First-principles data

PBE gives ordered Mg₀.₇₅Zn₀.₂₅S₀.₅Se₀.₅ (space group I4/mmm, no. 139) (+2.25% strain along [100], no Poisson relaxation) an E_strained − E_unstrained of 3.360 meV per atom and an axial stress under uniaxial loading (tensile positive) of 2.497 GPa. PET-OMAD-S (machine-learned potential) predicts that RbRu4O8 (space group I4/m) (+2.4% biaxial strain in the (001) plane) has an E_strained − E_unstrained of 8.969 meV per atom and a mean in-plane stress σ_∥ (positive = tensile) of 5.020 GPa. optB88-vdW predicts that elpasolite cesium lithium yttrium chloride (+2% strain along [110], no Poisson relaxation) has an E_strained − E_unstrained of 1.490 meV per atom and an axial stress under uniaxial loading (tensile positive) of 0.814 GPa. PET-OMat-S (machine-learned potential) predicts that PdNiZn₂ (space group Pmmm, no. 47) ([100], [001] shear strain component = +2.4%) has an E_strained − E_unstrained of 1.497 meV per atom and a shear stress of 1.479 GPa. EAM (force field) gives CoNi₃Al₄ (space group P4/mmm, no. 123) (+0.75% (001) biaxial strain) an E_strained − E_unstrained of 0.133 meV per atom and a mean in-plane stress σ_∥ (positive = tensile) of 0.248 GPa. MEAM (force field) gives fcc platinum (-1.2% (111) biaxial strain) an E_strained − E_unstrained of 4.904 meV per atom and a mean in-plane stress σ_∥ (positive = tensile) of -4.465 GPa. MEAM (force field) predicts that face-centered cubic cobalt metal (+1.5% strain along [111], no Poisson relaxation) has an E_strained − E_unstrained of 2.560 meV per atom and an axial stress under uniaxial loading (tensile positive) of 4.867 GPa. r2SCAN predicts that NaMgAs (space group P4/nmm, no. 129) (ε_[100] = -1.5%, uniaxial) has an E_strained − E_unstrained of 1.289 meV per atom and an axial stress under uniaxial loading (tensile positive) of -1.218 GPa.